Simulation summary

Calculations on Sc17Ti4Ta4C21 in P-1 with DFT-r2SCAN (remark: the magnetic order is undecided) yield an unsigned degree of spin polarisation at E$_{F}$ of 88 %.

Calculations on Ag2InGaTe2Se2 in C2 with r2SCAN+rVV10 yield a modulus of elasticity in shear of 14 GPa and a tensile modulus of 39 GPa.

With DFT-r2SCAN, we obtain for the Ba$_{31}$CaTi$_{7}$SiN$_{32}$ (100) surface in P1 (remark: may be polar) a surface formation energy of 0.63 J/m2.

Calculations on CaNi2O2 in P-3m1 with DFT-r2SCAN yield a magnetic moment of 0.00 μB/atom.

Calculations on Ti$_{18}$Al$_{5}$Sn$_{7}$N$_{9}$ in Cm with DFT-PBEsol yield a crystal density of 5.87 g/cm^3, a signed distance to the hull of all other phases (positive above) of 19 meV/atom and a DOS(E$_{F}$) of 0.44 per eV per atom.

With DFT-PBEsol, we obtain for MgRu$_{2}$Al$_{2}$ in I4/mmm an atomic volume of 14.3 Å³/atom.

With DFT-r2SCAN, we obtain for the ZrMoN$_{2}$ (10$\bar{1}$2) surface in P6$_{3}$/mmc a surface formation energy of 1.50 J/m2.

Calculations on the (201) surface of NaLi5MgTe4 in Pmmn (against: InP) with r2SCAN+rVV10 yield an E$_{vac}$ − E$_{VBM}$ (semilocal DFT) of 4.75 eV and a semilocal EA of 1.74 eV.

With DFT-r2SCAN, we obtain for Cu$_{5}$Sb$_{4}$Te$_{5}$ in R3m a formation enthalpy of -0.07 eV/atom.

With DFT-r2SCAN, we obtain for CsBaSrLaMg$_{8}$Al$_{8}$N$_{16}$ in I$\bar{4}$ a crystal density of 4.09 g/cm^3, a signed distance to the hull of all other phases (positive above) of 3 meV/atom and a cohesive energy E$_{c}$ of 4.78 eV/atom.

With r2SCAN+rVV10, we obtain for the Ra$_{6}$AgS$_{5}$ (20$\bar{5}$) surface in P2$_{1}$/m a surface formation energy of 0.43 J/m2.

Calculations on Mn$_{10}$Zn$_{2}$C$_{5}$ in C2/m (elements: metals) with DFT-r2SCAN yield a minimum anti-site pair energy of 1.49 eV.

Calculations on the KPaHf$_{2}$N$_{4}$ (0001) surface in R3m with DFT-r2SCAN yield a surface formation energy of 0.60 J/m2.

With DFT-HSE06, we obtain for CaSiF₆ in P6₃/m a calculated E$_{g}$^dir of 9.92 eV.

Calculations on Sn on Sb's site in MgSb2O4 in P42/mbc with r2SCAN, against HSE06's band edges yield an acceptor transition level relative to the valence band maximum of 1.58 eV, a trap depth of the deepest defect level, relative to the nearest band edge of 1.58 eV and a classical barrier for nonradiative carrier capture of 0.48 eV.

Calculations on Bi$_{6}$CuHf$_{6}$S$_{19}$Cl$_{5}$ in P2$_{1}$/m with DFT-HSE06 yield a calculated E$_{g}$ of 1.71 eV.